Calculated properties

Task: estimate the DFT (r2SCAN) result for the complex formed by sulfur on the carbon site and boron on the silicon site in 4H-silicon carbide (P63mc, #186) (4H polytype, charge +1, on the Si site with 4 C at 1.88 to 1.89 Å and the C site with 4 Si at 1.88 to 1.90 Å) (remark: such values missed their lab check).
Answer: initial-state EB(defective) − EB(pristine) for C 1s, averaged over 3 atoms 2.1 Å from the defect center 0.40 eV, C 1s XPS binding energy shift from the pristine host (initial-state approximation, one atom 3.3 Å away from the defect center) 0.55 eV, initial-state EB(defective) − EB(pristine) for C 1s, averaged over 2 atoms 3.9 Å from the defect center 0.57 eV and initial-state EB(defective) − EB(pristine) for C 1s, averaged over 2 atoms 4.1 Å from the defect center 0.60 eV